crystal; space group; case; theory; result
TiNbW4N6; Pmm2; -; vdW-DF-cx; electronic DOS in a window of about ±0.4 eV centered on the Fermi energy 0.406 states/eV per atom
YCu2Zn; Pnma; (1 0 0) slab, 3.4-Å-thick slab; r2SCAN+SOC; work function Φ 3.72 eV
HfTiZrS3Se3; R3; -; rev-vdW-DF2; average volume per atom 22.5 Å3/atom
ordered CoNiSi1.5Ge2.5; Cm; -; HSE; electronic DOS in a window of about ±0.4 eV centered on the Fermi energy 0.192 states/eV per atom